First-principles data

Within r2SCAN with HSE06 band edges, a cerium atom occupying a hafnium lattice site in zircon-type HfSiO4 (remark: may be too deep; not checked against measurements) is found to have a ZPL (h⁺ capture at q = -1) of 4.10 eV, a lattice relaxation energy for hole capture by the -1 charge state of 0.95 eV, a mean phonon energy ħω for hole capture at q = -1 of 88 meV, a lower limit of the Huang-Rhys parameter for hole capture at q = -1 of 10.8, a classical barrier ΔE_b for non-radiative hole capture in the -1 charge state of 2.60 eV and a 300 K emission peak width (FWHM) for capture of a VBM hole by the -1 charge state of 0.70 eV.

Within HSE06, interstitial As in MgZn7Se8 in F-43m (an ordered alloy) (remark: a lower state may be missing; a charge may not be stable; this method missed its lab check on levels) is found to have a ZPL (h⁺ capture at q = 0) of 1.53 eV, a lattice relaxation energy for hole capture by the 0 charge state of 0.98 eV, a peak emission energy E_em for hole capture at charge 0 (if radiative) of 0.55 eV and a 300 K emission peak width (FWHM) for capture of a VBM hole by the 0 charge state of 0.53 eV.